crystal & symmetry & case & functional & result \\
\hline
GaN (gallium nitride) & P6$_3$mc, No. 186 & N-site F at a c-type TSD, b = [0001], line direction [0001], lowest-energy core found, one defect every 10.4 Å along the line & r2SCAN meta-GGA & shortest interatomic distance to F at the core in charge state +2 1.93 Å; net atomic charge of F at the dislocation core from Löwdin population analysis, charge state +2 -0.40 e; lowest-energy site to core center distance (q = +2) 1.9 Å; percentage excess in Voronoi volume, in the pristine core, at its preferred site in charge state +2 7.3 % \\
SiC (silicon carbide) & P6$_3$mc, No. 186 & F substituting for C at the C core of an intrinsic (vacancy-type) Frank partial, 4H polytype, b = 1/4[0001], ξ along ⟨11-20⟩, faulted (0001) plane, lowest-energy core among those searched, 12.3 Å line length per defect & r2SCAN meta-GGA & shortest interatomic distance to F at the core in charge state +1 1.62 Å; net atomic charge of F at the dislocation core from Löwdin population analysis, charge state +1 -0.46 e; lowest-energy site to core center distance (q = +1) 2.3 Å; percentage excess in Voronoi volume, in the pristine core, at its preferred site in charge state +1 -0.4 % \\